First-principles data

Crystal; Functional; Result
the gas-phase protolysis ScCp3 + CH3OH → Sc(CH3O)Cp2 + CpH; ωB97X-D3(BJ); "length of the first reactant's scandium–carbon bond undergoing reaction 2.51 Å; Mayer's bond order for the reacting scandium-carbon bond in the first-listed reactant 1.66; atomic charge of Sc in the first reactant from Hirshfeld population analysis 0.43 e; second reactant's reacting H–O bond length 0.96 Å; MBO(H–O) for the reacting bond in the second reactant 0.98"
metathesis reaction Sc(CH3)2Cl + Al(CH3)3 → Sc(CH3)3 + Al(CH3)2Cl in the gas phase; ωB97X-D3(BJ); "length of the newly formed Sc–C bond in the first product 2.19 Å; Mayer bond order of the first product's new scandium–carbon bond 0.99; charge on Sc in the first product from Hirshfeld population analysis 0.80 e; length of the newly formed Al–Cl bond in the second product 2.11 Å; Mayer bond order of the new Al-Cl bond in the second product 1.14; Hirshfeld charge at the Al center of the second product 0.58 e"